According to r²SCAN, BaCdCu2P2 in P-3m1 (on the lattice of BaMgCu2P2) has an average nearest-neighbour interatomic distance of 2.570 Å and a Cd-site bond length averaged over the 12 nearest neighbours of 2.843 Å.

According to r²SCAN, trigonal InGaAlP3 in P3m1 (+1.5% biaxial strain in the (0001) plane, other dimensions held) has an average nearest-neighbour interatomic distance of 2.407 Å, a minimum distance from In to its nearest neighbors of 2.512 Å and a maximum first-shell bond length around indium of 2.563 Å.

According to r²SCAN, cubic CdThF6 in Fm-3m (on the lattice of CaThF6) has an average nearest-neighbour interatomic distance of 2.245 Å and a Cd-site bond length averaged over the 6 nearest neighbours of 2.246 Å.

At the r²SCAN level, rhombohedral BeZnTe2 in R3m (+2.4% biaxial strain in the (0001) plane, other dimensions held) shows an average nearest-neighbour interatomic distance of 2.533 Å, a minimum distance from Te to its nearest neighbors of 2.459 Å and a maximum first-shell bond length around tellurium of 2.656 Å.

At the r²SCAN level, tetragonal InGa6P7 in I-4m2 (on the lattice of InGa6As7) shows an average nearest-neighbour interatomic distance of 2.471 Å and a P-site bond length averaged over the 4 nearest neighbours of 2.482 Å.

According to r²SCAN, rhombohedral CsKS in R-3m (on the lattice of CsKSe) has an average nearest-neighbour interatomic distance of 3.314 Å and a S-site bond length averaged over the 8 nearest neighbours of 3.501 Å.

At the r²SCAN level, trigonal Nb2W3Mo4 in P-3m1 (+1% biaxial strain in the (0001) plane, other dimensions held) shows an average nearest-neighbour interatomic distance of 2.744 Å, a minimum distance from W to its nearest neighbors of 2.737 Å and a maximum first-shell bond length around tungsten of 3.206 Å.

According to r²SCAN, FeSeS in Pmn21 (+0.75% shear strain between [010] and [001]) has an average nearest-neighbour interatomic distance of 2.269 Å, a minimum distance from S to its nearest neighbors of 2.223 Å and a maximum first-shell bond length around sulfur of 2.389 Å.

At the r²SCAN level, rhombohedral In3Ga2AsBi4 in R3m (on the lattice of In3Ga2AsSb4) shows an average nearest-neighbour interatomic distance of 2.669 Å and a Bi-site bond length averaged over the 4 nearest neighbours of 2.764 Å.

According to r2SCAN+rVV10, HgCN2 in P21/c (+2.4% uniaxial strain along [001], other dimensions held) has an average nearest-neighbour interatomic distance of 1.435 Å, a minimum distance from N to its nearest neighbors of 1.187 Å and a maximum first-shell bond length around nitrogen of 1.282 Å.

According to r²SCAN, trigonal BaIrPdO6 in P312 (-2.4% biaxial strain in the (0001) plane, other dimensions held) has an average nearest-neighbour interatomic distance of 2.002 Å, a minimum distance from Pd to its nearest neighbors of 1.975 Å and a maximum first-shell bond length around palladium of 1.975 Å.

At the PBEsol level, monoclinic SnCdHgZnS4 in Pm shows an average nearest-neighbour interatomic distance of 2.416 Å, a length of lattice vector b of 3.959 Å and a Sn-site bond length averaged over the 4 nearest neighbours of 2.835 Å.

According to r²SCAN, tetragonal CsRbMg2As2 in P4mm (on the lattice of CsRbMg2P2) has an average nearest-neighbour interatomic distance of 2.969 Å and an As-site bond length averaged over the 4 nearest neighbours of 2.687 Å.

At the r²SCAN level, alpha′-Ag3In in Pm-3m (+2.25% shear strain between [001] and [110]) shows an average nearest-neighbour interatomic distance of 2.938 Å, a minimum distance from In to its nearest neighbors of 2.938 Å and a maximum first-shell bond length around indium of 2.985 Å.

According to PBEsol, VAl2F4 in I4/mmm (on the lattice of VTl2F4) (remark: doubtful) has an average nearest-neighbour interatomic distance of 1.834 Å.

According to r²SCAN, hexagonal ScCu3 in P6_3/mmc (on the lattice of ScRh3) has an average nearest-neighbour interatomic distance of 2.594 Å and a Cu-site bond length averaged over the 12 nearest neighbours of 2.748 Å.

At the r²SCAN level, rhombohedral perovskite potassium niobium oxide (+3% shear strain between [11-20] and [1-100]) shows an average nearest-neighbour interatomic distance of 2.056 Å, a minimum distance from O to its nearest neighbors of 1.874 Å and a maximum first-shell bond length around oxygen of 2.191 Å.

According to r²SCAN, CdZnGeSe4 in I-4 (+2.4% uniaxial strain along [100], other dimensions held) has an average nearest-neighbour interatomic distance of 2.445 Å, a minimum distance from Se to its nearest neighbors of 2.389 Å and a maximum first-shell bond length around selenium of 2.656 Å.

According to PBEsol, monoclinic SrTaP2O8 in C2/m (+2% biaxial strain in the (001) plane, other dimensions held) has an average nearest-neighbour interatomic distance of 1.667 Å, a minimum distance from P to its nearest neighbors of 1.511 Å and a maximum first-shell bond length around phosphorus of 1.572 Å.

According to r²SCAN, orthorhombic Ca2CoNiIn4 in Amm2 (on the lattice of Ca2NiAuIn4) has an average nearest-neighbour interatomic distance of 2.777 Å and a Co-site bond length averaged over the 9 nearest neighbours of 2.893 Å.

According to r²SCAN, trigonal SrAl2C2 in P-3m1 (+1% biaxial strain in the (0001) plane, other dimensions held) has an average nearest-neighbour interatomic distance of 2.256 Å, a minimum distance from C to its nearest neighbors of 2.106 Å and a maximum first-shell bond length around carbon of 2.133 Å.

At the r²SCAN level, rhombohedral InAl3N3As in R3m (+1.5% biaxial strain in the (0001) plane, other dimensions held) shows an average nearest-neighbour interatomic distance of 2.014 Å, a minimum distance from Al to its nearest neighbors of 1.859 Å and a maximum first-shell bond length around aluminum of 2.054 Å.

At the r²SCAN level, TaAu3Zn2 in P4/mmm (on the lattice of TaCu3Zn2) shows an average nearest-neighbour interatomic distance of 2.567 Å and a first-shell ⟨d⟩ at the Au site of 2.719 Å.

At the r²SCAN level, orthorhombic gallium antimonate in C222_1 (on the lattice of GaAsO4) shows an average nearest-neighbour interatomic distance of 1.847 Å and a Sb-site bond length averaged over the 4 nearest neighbours of 1.881 Å.